Calculated properties

compound  case  functional  remark  Hf 4f7/2 binding energy (referenced to the vacuum level of the adsorbate-free surface, calibrated to one measured line) [eV]
hydroxylated monoclinic HfO2(-111), with 2.3 terminal OH and 2.3 bridging OH per nm²  surface Hf atom (bonded to 6 O, and to Ru of the adsorbate; 1.6 Å below the adsorbate-free surface's top heavy atom) beside the adsorbed product of the step O-H* + Ru(EtCp)(dmpd) → O-Ru(EtCp)* + Hdmpd (dmpd = 2,4-dimethylpentadienyl), coverage 0.76 per nm²  HSE06 ΔSCF on r2SCAN+rVV10 geometries  its lab check passed, but had no case like this; its calibration, in a metal, may not carry over; the product may have lower forms; less sure for a transition metal in a compound  21.01
hydroxylated α-cristobalite SiO₂(101) (single silanols, 4.9 OH/nm²)  Hf atom (in C12H14Hf; bonded to 10 C, and to O of the surface) of the adsorbed product of the step O-Hf(MeCp)2(OMe)* + H → O-Hf(MeCp)2* + MeOH (earlier: Hf(MeCp)2Me(OMe) binds at O-H and loses Me as CH4), at a coverage of 0.61/nm²  PBEsol ΔSCF on r2SCAN+rVV10 geometries  its lab check passed, but had no case like this; its calibration, in a metal, may not carry over; the product may have lower forms; about the mean of a spin-split line; less sure for a transition metal in a compound  20.64